Simulation summary

Task: estimate the rev-vdW-DF2 result for HCHO on the bare molybdenum (110) surface (coverage 0.89 per nm², intact).
Answer: shortest bond from adsorbate O to surface Mo 2.08 Å